Compound & Symmetry & Case & Theory & Result \\
\hline
YCoSi2 & Cmcm & on the lattice of LaCoSi2 & r2SCAN & average nearest-neighbor distance 2.485 Å; mean distance between the yttrium site and the 15 closest atoms 3.183 Å \\
RuMo$_2$Nb$_3$ & Cmmm & (001)-plane biaxial strain: +1.5%, cell clamped out of plane & r2SCAN & average nearest-neighbor distance 2.789 Å; distance from ruthenium to the closest atom in its first coordination shell 2.792 Å; distance from Ru to its farthest first-shell neighbor 2.811 Å \\